Computed values

PBEsol predicts that CoCu5 (Cmmm) has a lowest q = 0 optical phonon frequency ν_opt (minus sign if imaginary) of 160.6 1/cm.
r2SCAN gives GaAlS3 (Cc) (+1.5% [001] uniaxial strain) a lowest q = 0 optical phonon frequency ν_opt (minus sign if imaginary) of 83.43 1/cm, a mean high-frequency relative permittivity of 4.938 and an orientationally averaged refractive index in the long-wavelength limit of 2.222.
SevenNet-0 (machine-learned potential) predicts that antiperovskite Gd3AlC (-3.6% isotropic strain within the (001) plane) has a lowest q = 0 optical phonon frequency ν_opt (minus sign if imaginary) of 42.59 1/cm.
PBEsol gives LiC2O2 (C2/m) (+2% isotropic strain within the (010) plane) a lowest q = 0 optical phonon frequency ν_opt (minus sign if imaginary) of 86.98 1/cm.
r2SCAN gives InGa3Se4Te2 (Cm) a lowest q = 0 optical phonon frequency ν_opt (minus sign if imaginary) of 40.04 1/cm.
HSE06 gives Ti3SnO8 (P-43m) (on the lattice of Zr3SnO8) a lowest q = 0 optical phonon frequency ν_opt (minus sign if imaginary) of -233.6 1/cm.
PBEsol predicts that VOsPt2 (P4/mmm) has a lowest q = 0 optical phonon frequency ν_opt (minus sign if imaginary) of 94.68 1/cm.
HSE06 gives MnP-type PtGe (Pnma) (+3% biaxial strain in the (001) plane) a lowest q = 0 optical phonon frequency ν_opt (minus sign if imaginary) of 24.40 1/cm.
PBEsol gives Sb3Se2 (R-3m) a lowest q = 0 optical phonon frequency ν_opt (minus sign if imaginary) of 43.85 1/cm.
HSE06 predicts that V3Mo2 (R-3m) (at 3 GPa) has a lowest q = 0 optical phonon frequency ν_opt (minus sign if imaginary) of 210.8 1/cm.
r2SCAN predicts that Rb2CaF4 (I4/mmm) has a lowest q = 0 optical phonon frequency ν_opt (minus sign if imaginary) of 55.09 1/cm, a mean high-frequency relative permittivity of 2.027, an orientationally averaged refractive index in the long-wavelength limit of 1.424 and a ne − no of 0.005.
r2SCAN+D3(BJ) gives Ga2AlTe3 (C2/m) a lowest q = 0 optical phonon frequency ν_opt (minus sign if imaginary) of 42.28 1/cm.
PBEsol gives BaLaMnO4 (I4mm) a lowest q = 0 optical phonon frequency ν_opt (minus sign if imaginary) of 84.45 1/cm.
SevenNet-0 (machine-learned potential) predicts that Mg2Hg4S3Se3 (P2/m) has a lowest q = 0 optical phonon frequency ν_opt (minus sign if imaginary) of -120.4 1/cm.
PET-OMat-S (machine-learned potential) gives LuTaSe4 (P2/c) a lowest q = 0 optical phonon frequency ν_opt (minus sign if imaginary) of 43.63 1/cm.
SevenNet-0 (machine-learned potential) gives MgCuO2 (Cmme) a lowest q = 0 optical phonon frequency ν_opt (minus sign if imaginary) of 111.8 1/cm.